Computed values

Crystal	Case	Theory	Remark	Stable charge across the gap of Si [e]
Si on Hf's site near the interface of HfO2 on Si(001)	d = 3.6 Å into a-HfO₂ from interface #1, Si(001) (upper face)/HfO₂, site CN = 8 (to O)	r2SCAN	one site in one model; shallow levels aren't counted; includes a wider rearrangement of the stack	0.00
N dangling bond (backed by three Si) with S in place of the N near the interface of Si3N4 on Si(111)	z = 5.1 Å into amorphous Si₃N₄, with z = 0 at interface 1	r2SCAN	one site in one model; shallow levels aren't counted	0.00
substitutional P on the Si sublattice with added H, close to the interface of SiO₂ on Si(001) (model 3)	located in Si, interface 1 at a distance of 0.3 Å	HISS	one site in one model; shallow levels aren't counted; the passivant doesn't stay bonded at the defect	0.00
a Si dangling bond (backed by two N and one O) with added NH2 near the interface of Si2N2O on Si(001)	3.4 Å into the amorphous Si2N2O from interface 2	HSE06	one site in one model; shallow levels aren't counted; a lower structure may be missing; the passivant also bonds to other atoms	0.00
a Si dangling bond (backed by two Si and one O) with added Cl near the interface of HfSiO4 on Si(001)	0.6 Å into the Si from interface 2, the lower (001) face of Si against HfSiO4	HSE06	one site in one model; shallow levels aren't counted; a lower structure may be missing	0.00